- Cs2VI6 (space group I4/mmm): r²SCAN+rVV10 largest atomic moment 1.31 μB, magnetisation 0.03 T, lead of parallel spins over the best other order 7 meV per magnetic atom